With PBEsol ΔSCF on r2SCAN+rVV10 geometries, we obtain for an N atom (in C2H6NSn; bonded to 2 C and Sn) of the adsorbed product of the step O-H* + (O)2Sn(NMe2)2* → (O)3Sn(NMe2)* + HNMe2 (earlier: Sn(NMe2)4 binds at O-H and loses NMe2 as HNMe2, then the grafted group loses NMe2 as HNMe2 to another O-H) on a-SiO2 with OH coverage of 4.1 nm⁻² (adsorbed at an areal density of 0.69/nm²) (remark: its lab check passed, but had no case like this; one small patch, and a learned potential made the glass; the surface is metastable, as it has a lower form; the product may have lower forms) a N 1s binding energy (referenced to the vacuum level of the adsorbate-free surface, calibrated to one measured line) of 404.51 eV.